Calculated properties

## PtPd3Se8 (C2/m, monoclinic)
rev-vdW-DF2 results
volume per atom: 20.1 Å³ per atom

## LaB8 (P6/mmm, hexagonal)
GGA-PBEsol results
volume per atom: 15.1 Å³ per atom

## MnPt5Ni6 (Cmmm, orthorhombic)
PET-OMat-S (machine-learned potential) results
volume per atom: 13.1 Å³ per atom

## ZrNiGe (Pnma, orthorhombic)
GGA-PBEsol results
volume per atom: 15.2 Å³ per atom

## Ag4Zn4Al3GaTe12 (P1, triclinic)
PET-OMat-S (machine-learned potential) results
volume per atom: 30.9 Å³ per atom

## HfTa2Si2 (P4/mbm)
r²SCAN results
volume per atom: 16.2 Å³ per atom

## V5InB2 (Immm, orthorhombic)
GGA-PBEsol results
volume per atom: 12.6 Å³ per atom

## MoAl3Cu2 (Imm2, orthorhombic)
HSE results
volume per atom: 13.9 Å³ per atom

## Fe3CoNi12 (Amm2)
SevenNet-0 (machine-learned potential) results
volume per atom: 11.0 Å³ per atom

## Bi6Te7S (Cm, monoclinic)
r²SCAN+D3(BJ) results
volume per atom: 33.6 Å³ per atom

## VMnAl2 (F-43m, cubic)
r²SCAN results
volume per atom: 12.7 Å³ per atom

## Zr2Ta2WC5 (C2/m, monoclinic)
r²SCAN results
volume per atom: 11.6 Å³ per atom